{"formula": "Mg3ZnSi2O8", "sg": "R-3m", "xc": "DFT (PBEsol)", "remark": "doubtful: it includes the strain energy of another functional's geometry", "heat of formation [eV per atom]": -2.63}
{"formula": "Zn2BiNbN4", "sg": "Pm", "xc": "DFT (PBE)", "remark": "doubtful: it includes the strain energy of another functional's geometry", "heat of formation [eV per atom]": -0.23}
{"formula": "NdCrGe3", "sg": "P63/mmc", "xc": "DFT (PBE)", "heat of formation [eV per atom]": -0.39}
{"formula": "Ge3ZrSn2O9", "sg": "P-3m1", "xc": "SevenNet-l3i5 (machine-learned potential)", "heat of formation [eV per atom]": -1.40}
{"formula": "GaInO3", "sg": "C2/m", "xc": "DFT (PBEsol)", "heat of formation [eV per atom]": -1.72}
{"formula": "PdRuFe4", "sg": "Cmme", "xc": "DFT (r2SCAN)", "remark": "doubtful: it includes the strain energy of another functional's geometry", "heat of formation [eV per atom]": 0.05}
{"formula": "tin monocarbide (SnC)", "sg": "Cm", "xc": "PET-OMat-S (machine-learned potential)", "heat of formation [eV per atom]": 0.86}
{"formula": "ordered Sn0.5Ge0.25Si0.25", "sg": "Pmm2", "xc": "MS2", "remark": "doubtful: it includes the strain energy of another functional's geometry", "heat of formation [eV per atom]": 0.14}
{"formula": "TaNbCN", "sg": "P3m1", "xc": "DFT (PBE)", "heat of formation [eV per atom]": -0.38}
{"formula": "B1-molybdenum mononitride", "xc": "PBE+D2", "heat of formation [eV per atom]": -0.17, "measured": "MoN (phase not stated): formation enthalpy -17 kcal/mol"}
{"formula": "InBNAs", "sg": "R3m", "xc": "DFT (LDA)", "remark": "doubtful: it includes the strain energy of another functional's geometry", "heat of formation [eV per atom]": -0.21}
{"formula": "ScTaV4", "sg": "F-43m", "xc": "PET-OMat-S (machine-learned potential)", "heat of formation [eV per atom]": 0.11}
{"formula": "Sn2Ge3Pb7", "sg": "P3m1", "xc": "AM05", "remark": "doubtful: it includes the strain energy of another functional's geometry", "heat of formation [eV per atom]": 0.28}
{"formula": "Au8S", "sg": "F-43m", "xc": "DFT (LDA)", "remark": "doubtful: it includes the strain energy of another functional's geometry", "heat of formation [eV per atom]": 0.36}
{"formula": "Si2GeO6", "sg": "C2", "xc": "DFT (r2SCAN)", "heat of formation [eV per atom]": -2.62}
{"formula": "AuBiTe2", "sg": "P3m1", "xc": "DFT (r2SCAN)", "remark": "doubtful: it includes the strain energy of another functional's geometry", "heat of formation [eV per atom]": 0.02}